Calculated properties

compound & space group & system & method & remark & result \\
\hline
Ti$_{2}$Re$_{3}$Al & P6$_{3}$/mmc & (10$\bar{1}$3) facet & r²SCAN & - & surface energy 2.75 J/m2 \\
TiPt5Si & P4/mmm & - & r²SCAN & - & volume 15.3 Å³/atom \\
NaLiTlMgSbSe$_{4}$ & P6$_{3}$mc & - & HSE06 & - & calculated least direct gap 1.12 eV \\
Na$_{2}$Ta$_{3}$N$_{4}$ & P$\bar{3}$m1 & - & r²SCAN+rVV10 & - & net magnetic moment 0.00 μB/atom \\
RbKBa4SbAsO2 & Pmma & (121) surface & HSE06, as a correction to r²SCAN+rVV10 & about 0.8 eV more on a face of like energy & ionisation energy by HSE06 at the most stable face 1.81 eV; electron affinity by HSE06 0.84 eV \\
CsBiO$_{2}$ & C2/c & - & r²SCAN+rVV10 & - & formation energy -1.50 eV/atom \\
Nb$_{9}$C$_{6}$Sb$_{2}$ & Cm & - & r²SCAN & - & density 7.72 g/cm³; cohesive energy 6.90 eV/atom; states at Fermi level 0.449 per eV per atom \\
W$_{6}$TeI$_{10}$ & R32 & (01$\bar{1}$2) facet & the study of adsorption in HSE06 (starting from r²SCAN+rVV10's structures) & - & adsorption energy of H by HSE06 -0.10 eV \\